Calculated properties

compound, symmetry, case, functional, result
Cd3MgO4, "Cmmm, orthorhombic", Immm ordering, N12, volume per atom 12.1 Å^3/atom
Cu2Si2Sr, "I4/mmm, tetragonal", pressure: 16 GPa, AM05, density of electronic states g(E) within roughly 0.2 eV on either side of the Fermi level 0.301 states/eV per atom
SnSb2Te4, R-3m, -1.5% uniaxial strain along [1-100], HSE06, "calculated direct gap E_g,dir 0.496 eV"
Nb3S2Se4Te2W, "Pm, monoclinic", -, rev-vdW-DF2, volume per atom 22.2 Å^3/atom
SrCd2YTe4, Imma, Imma order with 62% unlike pairs, MACE-MPA-0 (machine-learned potential), bulk modulus B 39 GPa
Hg2Mg4Pd, "R-3m, rhombohedral", cell parameters taken from Mg4PdZn2, r²SCAN, density of electronic states g(E) within roughly 0.2 eV on either side of the Fermi level 0.277 states/eV per atom
AuMn3N, "P-4m2, tetragonal", "biaxial ε_∥ = +3%, (110) plane", MACE-MPA-0 (machine-learned potential), E_strain 16.96 meV per atom; mean in-plane stress (negative in compression) 6.915 GPa
Cd2MgY2Zn2, "P1, triclinic", -, PET-OMat-S (machine-learned potential), polycrystalline shear modulus in the Voigt-Reuss-Hill approximation 24.04 GPa; VRH Young's modulus 63.14 GPa; maximum phonon frequency at Γ (simulation cell) 264.6 cm⁻¹; total energy with respect to the C2/m-ordered phase 9.547 meV per atom; Hill-averaged Poisson ratio 0.313; longitudinal wave speed c_L in a polycrystal 3.885 km s⁻¹